{"formula": "Ba3In2O6", "sg": "I4/mmm", "case": "biaxial ε_∥ = -1.6%, (100) plane", "xc": "GGA-PBE", "m_e* [m_e]": 0.31}
{"formula": "Mg2SbTe2", "sg": "P63/mmc", "xc": "r2SCAN+D3(BJ)", "a-axis lattice constant [Å]": 4.442, "cell parameter along the c axis [Å]": 16.35, "density ρ [g/cm^3]": 5.057, "average distance from each atom to its closest neighbor [Å]": 2.865}